With Boltzmann equation in r²SCAN, we obtain for BeGeP2 (I-42d) (temperature: 300) an average κ_L (r2SCAN, 300 K) of 67.5 W/mK, a lowest principal lattice thermal conductivity at 300 K from the phonon Boltzmann equation with r2SCAN force constants of 66.39 W/mK, a κ_ph anisotropy ratio (max/min, 300 K, r2SCAN-BTE) of 1.05, an average phonon broadening relative to mode frequency at 300 K from the BTE with the r2SCAN functional of 0.21 % and a fraction of the phonon thermal conductivity carried by interband tunneling at 300 K (r2SCAN BTE) of 0.33 %.